compound; space group; case; functional; remark; result; experiment
NbRu2Al; P4/mmm; sheared by +2.25% between the [110] and [001] axes; LDA; -; "mean distance to the closest neighbouring atom 2.599 Å; shortest Al–neighbor distance in the first coordination shell 2.588 Å; maximum distance from Al to its first-shell neighbors 2.642 Å"; -
Na3As; P63/mmc; -; PBE; -; K0 23 GPa; bulk modulus 24.5 GPa (α)
PdPt2Ni; Pmmm; under uniaxial strain of -2.4% in the [010] direction; LDA; -; "D(E) averaged from about 0.2 eV below to about 0.2 eV above EF 1.751 states/eV per atom; mean carrier speed at the Fermi energy 2.781 10⁵ m/s; maximum local spin moment 0.000 Bohr magnetons"; -
NbW3S5Se3; Pm; -; PBE+D3(BJ); doubtful; D(E) averaged from about 0.4 eV below to about 0.4 eV above EF 0.264 states/eV per atom; -
FeCoNi2; F-43m; -; PBE; -; "length of lattice vector a 5.642 Å; mass density 8.586 g/cm3; mean distance to the closest neighbouring atom 2.443 Å"; -
IrRh2Co3; Cm; +2.25% shear strain between [010] and [001]; LDA; -; net spin moment 0.85 Bohr magnetons per atom; -
HgSiBi2; P3m1; at 3 GPa; PET-OMAD-S (machine-learned potential); -; mean atomic volume 31.6 A^3/atom; -
Mg2TiSnO6; R3; -; PBE; -; lowest optical-branch frequency at the BZ center (negative for an imaginary mode) 170.4 cm⁻¹; -
Hf2Sn2S7Se; Cm; biaxially strained by +2% in the (001) plane, cell otherwise fixed; PBEsol; -; "strain-induced change in total energy 5.437 meV per atom; direction-averaged in-plane stress σip (positive for tension) 1.901 GPa"; -
GaAl2PAs2; I-4m2; -; GFN1-xTB (tight binding); -; mean atomic volume 22.2 A^3/atom; -
Cd2STe; P4/mmm; -; PBE; -; "mass density 6.399 g/cm3; mean distance to the closest neighbouring atom 2.922 Å; length of lattice vector a 4.132 Å; c-axis length 5.844 Å; mean distance between the cadmium site and the 6 closest atoms 2.922 Å"; -
CuAlAsBr; I212121; -; PET-OMAD-S (machine-learned potential); -; heat of formation -0.26 eV atom⁻¹; -
NbWMoS6; Cm; biaxially strained by +3% in the (010) plane, cell otherwise fixed; LDA; -; D(E) averaged from about 0.2 eV below to about 0.2 eV above EF 0.300 states/eV per atom; -
BiAsSe2Te; -; free-standing 2D crystal, in-plane εxx = εyy = +2%; TPSS; -; "strain-induced change in total energy 5.786 meV per atom; mean in-plane stress (σxx + σyy)/2 (negative in compression) 1.569 N/m"; -
CdZnTe2; R3m; -2.4% (0001) biaxial strain; PBE+D3; -; "harmonic average of the effective mass of holes over crystal directions 0.162 mₑ; strain-induced change in total energy 9.835 meV per atom; direction-averaged in-plane stress σip (positive for tension) -2.105 GPa"; -
Hf3Nb3C4; P3m1; -; r²SCAN; -; mean atomic volume 14.3 A^3/atom; -